DFT results

Calculations on the TS of Ta–O bond cleavage by OH⁻ in water, for the TaO(OH)2–OTaO(OH)2 cluster model of Ta2O5 (1 further explicit water, etchant at 1 mol/L, hydrolysis; at this point: Ta-O breaks) with B3LYP-D4/C-PCM yield a Ta-O distance (bond to the leaving group) of 3.171 Å and a magnitude of the imaginary frequency of 64 cm-1.
With r²SCAN+rVV10//rev-vdW-DF2, we obtain for SiH3CH3 adsorbed on Si-terminated tetragonal MoSi2(112) precovered with 9.7 CO per nm² (supercell area of 1.24 nm²) (remark: the same calculation in rev-vdW-DF2 missed its lab check on clean surfaces; the surface itself rearranges; the layer rearranges into a lower form than its reference; an adsorbed state may be short-lived; the layer has a lower arrangement that the search missed; may include a further rebuilding of the surface) an adsorption energy (negative if bound) of -0.54 eV and a change in adsorption energy from the clean surface (positive if weaker) of -0.22 eV.
Calculations on the reaction Zr(acac)3* + F* + Sn(acac)2(g) → Zr(acac)4* + SnF(acac)(g) at a top Zr atom (originally bonded to 6 F; already out on the surface, 6.4 Å from its lattice site) on fluorinated monoclinic ZrO2(-111), with 18.0 F per nm² (in a rebuilt form of the surface, 1.33 nm² cell) with ωB97M-V//r²SCAN+rVV10 (remark: not checked against measurements; a state may be metastable; crowded by its periodic images; the surface has many rebuilt forms, and lower ones may exist; the surface is metastable, as it has a lower form) yield a reaction energy of the ligand's uptake of 0.34 eV.
Calculations on W(CH3)6(a) → W(CH2)(CH3)5(a) + H(a) on the W(110) facet with optB88-vdW//rev-vdW-DF2 (remark: this method puts whole depositions too far uphill) yield a reaction energy (each species adsorbed separately) of -2.73 eV.
Calculations on an O atom (neighbours Ga at 1.84 Å (which has 4 O), Zn at 2.04 Å (5 O), Zn at 2.17 Å (4 O), In at 2.22 Å (4 O); 2.71 Å from the defect) at an O vacancy (charge 0; the missing O was bonded to 2 In and 2 Zn; nearest metals In at 1.6 Å, In at 1.8 Å, Zn at 2.3 Å, Zn at 2.5 Å and Zn at 3.2 Å) in amorphous mixed oxide of indium, gallium and zinc in the atomic proportions 3:1:1 (1 eV smearing, energy calibration from the experimental ZnO peak position) with r²SCAN with half a core hole (remark: such values missed their lab check; a learned potential made the glass; includes a lasting rearrangement of the glass) yield an onset of the O K-edge absorption (where the cross-section reaches 0.25 Mb) of 531.48 eV, a centroid of the O K-edge absorption (over 528 to 548 eV) of 538.77 eV, a peak energy of the O K-edge absorption (1st of 3 peaks) of 534.8 eV, a peak energy of the O K-edge absorption (2nd of 3 peaks) of 539.5 eV and a peak energy of the O K-edge absorption (3rd of 3 peaks) of 542.4 eV.
With DFT (r2SCAN), we obtain for crystalline ZnTe (F-43m) containing 6.25 Cl_Te impurities per hundred Te sites (1.1×10²¹ cm⁻³) (neutral dopants in a periodic supercell, lattice constants fixed at the undoped r2SCAN+rVV10 values, without SOC) (remark: not checked against measurements) a shift of the valence band edge on doping (aligned at the host's cores) of -0.143 eV, a spectral weight kept by the valence band edge of 91 %, a share of the valence band edge on Cl of 0.9 %, a shift of the conduction band edge on doping (aligned at the host's cores) of -0.398 eV, a spectral weight kept by the conduction band edge of 83 % and a share of the conduction band edge on Cl of 3.9 %.
Calculations on the gas-phase abstraction Sc(N(CH3)2)3 + H → Sc(CH3NCH2)(N(CH3)2)2 + H2 with transition-state theory with Eckart tunneling on r²SCAN-D4//ωB97X-D3(BJ) (remark: not checked against measurements; in ωB97M-V at 300 °C it's limited by collisions, so only an upper bound; overstated, as the saddle lies below the reactants) yield a log10 of the rate constant in cm³ molecule⁻¹ s⁻¹ (100 °C, high-pressure limit) of -8.7, a log10 of the rate constant in cm³ molecule⁻¹ s⁻¹ (200 °C, high-pressure limit) of -8.6, a log10 of the rate constant in cm³ molecule⁻¹ s⁻¹ (300 °C, high-pressure limit) of -8.6 and a log10 of the rate constant in cm³ molecule⁻¹ s⁻¹ (400 °C, high-pressure limit) of -8.5.
Calculations on the band of the Ti-F stretch of F bonded to Ti (one mode per cell) on fluorinated rutile TiO2(110), with 5.2 terminal F and 5.2 bridging F per nm² (1.1 nm² surface cell) with r²SCAN+rVV10 (remark: such values missed their lab check in r2SCAN+rVV10; one of several forms of this termination) yield a harmonic wavenumber of 771 cm-1.